[r²SCAN] orthorhombic O5RbSbSi (Pna2_1): minimum principal converse piezoelectric coefficient d with the field along the polar axis = -1.1 pC/N, maximum thickness-shear mode (TSM) coupling k² = 0.9 %, maximum effective transverse piezoelectric coefficient e31,f = 0.22 C m⁻², highest thin-film figure of merit for energy harvesting (e31,f²/ε) = 0.6 GPa